ZnIn4P4S (R3m) by GGA-PBEsol (remark: without LO-TO splitting) -> highest-frequency Γ mode without LO–TO splitting 355 cm⁻¹
Cs2SrPb2Se4 (C2/m) by GGA-PBEsol (remark: without LO-TO splitting) -> highest-frequency Γ mode without LO–TO splitting 176 cm⁻¹
Pd2InGa (P63/mmc) by PET-OMAD-S (machine-learned potential) (remark: without LO-TO splitting) -> highest-frequency Γ mode without LO–TO splitting 208 cm⁻¹
Ag6ZnSn2 (Immm) by GGA-PBEsol (remark: without LO-TO splitting) -> highest-frequency Γ mode without LO–TO splitting 186 cm⁻¹
Hf2FeCu (P4/mmm) by GGA-PBEsol (remark: without LO-TO splitting) -> highest-frequency Γ mode without LO–TO splitting 201 cm⁻¹
WReSe4 (Pmmn) by rVV10 (remark: without LO-TO splitting) -> highest-frequency Γ mode without LO–TO splitting 262 cm⁻¹
CaIrSn (P-62m) by GGA-PBEsol (remark: without LO-TO splitting) -> highest-frequency Γ mode without LO–TO splitting 222 cm⁻¹
NiAuAgIn2 (P3m1) by GGA-PBEsol (remark: without LO-TO splitting) -> highest-frequency Γ mode without LO–TO splitting 198 cm⁻¹
NbCo6Al5 (Cmmm) by SevenNet-l3i5 (machine-learned potential) (remark: without LO-TO splitting) -> highest-frequency Γ mode without LO–TO splitting 341 cm⁻¹
Mg2Au3Bi (P4/mmm) by PET-OMat-S (machine-learned potential) (remark: without LO-TO splitting) -> highest-frequency Γ mode without LO–TO splitting 247 cm⁻¹
Pd2Au6Al (C2/m) by PET-OMat-S (machine-learned potential) (remark: without LO-TO splitting) -> highest-frequency Γ mode without LO–TO splitting 314 cm⁻¹
Mg3PdZn (C2/m) by PET-OMat-S (machine-learned potential) (remark: without LO-TO splitting) -> highest-frequency Γ mode without LO–TO splitting 316 cm⁻¹